First-principles data

Compound & Symmetry & Functional & Proportion of oxygen p states at the valence band edge [%] \\
\hline
Ba$_3$OsON$_4$ & No. 140 & DFT (r2SCAN) & 72 \\
K$_2$MoO$_2$S$_2$ & No. 15 & r2SCAN+rVV10 & 2 \\
La2O2Se & P-3m1 & r2SCAN+rVV10 & 8 \\
Cd$_3$O$_2$Cl$_2$ & No. 14 & DFT (r2SCAN) & 66 \\
BaCdOS & No. 186 & DFT (r2SCAN) & 58 \\
Na$_5$Ni$_3$O$_8$ & No. 12 & DFT (r2SCAN) & 68 \\
β-MnO$_2$ & - & DFT (r2SCAN) & 73 \\
lanthanum orthoferrite (LaFeO$_3$) & - & DFT (r2SCAN) & 63 \\
Li$_2$Sr$_6$Cr$_2$ON$_8$ & No. 2 & DFT (r2SCAN) & 3 \\
perite PbBiO$_2$Cl & - & DFT (r2SCAN) & 49 \\
K$_3$VO$_3$S & No. 11 & DFT (r2SCAN) & 20 \\
Sr3Ga2O5Cl2 & I4/mmm & DFT (r2SCAN) & 96 \\
Ba3Sc2O5Cl2 & I4/mmm & DFT (r2SCAN) & 93 \\
Ba$_2$OSe & No. 166 & DFT (r2SCAN) & 10 \\
NaFeO$_3$ & No. 148 & DFT (r2SCAN) & 86 \\
RbNi$_2$O$_4$ & No. 11 & DFT (r2SCAN) & 61 \\